DFT results

[r2SCAN+rVV10] rubidium hexachlorotechnetate(IV) (Rb₂TcCl₆) in #225: largest sphere-integrated spin magnetic moment = 2.06 Bohr magnetons
[DFT (r2SCAN)] bradaczekite (NaCu₄As₃O₁₂): E_hull = 0.0 meV atom⁻¹, E_coh = 4.17 eV/atom, D_calc = 4.77 g/cc